Simulation summary

SnCuO2 (P4mm), sheet, 3 layers by DFT (r2SCAN) → work function φ 5.25 eV
Hf2ZrTiO8 (P2), neutral Ti-on-Hf antisite (site 2 of 2), 36-atom cell, from the pure elements by revTPSS (remark: doubtful: it includes the strain energy of another functional's geometry) → energy of formation 1.58 eV
cobalt(111) (Fm-3m, #225), film thickness 6.0 Å by DFT-PBEsol → work function φ 5.17 eV [experimental value: Co (fcc, Fm-3m): work function 5 eV]
δ′-LiAl3(111) (Pm-3m, #221), film thickness 6.9 Å by MACE-MPA-0 (machine-learned potential) → specific surface energy 0.63 J/m2
boron nitride (P-6m2, #187), point defect Si_N (site 1 of 2), 1 in every 24 substituted by rVV10 → substitution energy 8.20 eV
trigonal Te (P3121), (0001) surface, 6.0 Å film by hybrid DFT (HSE06) → conduction band minimum below the vacuum level 5.20 eV [experimental value: Te (P3121): electron affinity 4.44 eV (298 K)]
ordered NbAs0.25P0.75 (Cm, #8), point defect Vac_Nb^0 (site 2 of 4), 24-atom host supercell, chemical potentials taken from the elemental phases by MACE-MPA-0 (machine-learned potential) → energy of formation 2.87 eV
Sc2InAlO6 (R3, #146), point defect Al_In^0, periodic cell with 40 atoms by DFT-PBE → mean radial displacement of the defect's first coordination shell (positive outward) -0.186 Å, maximum atomic displacement in the host lattice 0.269 Å
Y3Sc4N7 (R3m, #160), point defect Hf_Y (site 1 of 3), doped with 16.7% hafnium by DFT-PBE → theoretical gap between the highest occupied and lowest unoccupied levels 0.000 eV
Mg2CdZnS2O2 (Pm, #6), point defect N_O (next to 2 Mg), doped with 25% nitrogen by DFT (r2SCAN) → net spin magnetisation per cell 1 μB
Cd6SeTe5 (Cm, #8) by DFT (LDA) → mean atomic volume 32.5 Å³ per atom
Al4InGaSe6, ultrathin sheet by DFT-PBEsol → mixing energy relative to isostructural In5GaSe6 and Al5GaSe6 sheets -3.981 meV per atom
triiron phosphide (I-4, #82), point defect S_P, doped with 25% sulfur by DFT-PBE → unit cell dimension a 9.057 Å, length of lattice vector c 4.365 Å, mean dopant-site bond length (CN = 9) 2.314 Å, ΔV_atom/V_atom 0.112 %
PtNiCuAl3 (R3m, #160) by PET-OMat-S (machine-learned potential) → GH 16.49 GPa, Hill-averaged Young's modulus 47.01 GPa, C11 125.4 GPa, C12 88.93 GPa, C13 95.12 GPa, C33 145.1 GPa
Y2Ni2SiTe (R3m, #160), point defect La_Y (site 1 of 2), 1 in every 8 substituted by revTPSS (remark: doubtful: it includes the strain energy of another functional's geometry) → substitution energy 0.40 eV
Sb2SeTe2 (R3m), sheet, 1 layer by PBE+D3(BJ) (remark: doubtful) → conduction band minimum below the vacuum level 4.02 eV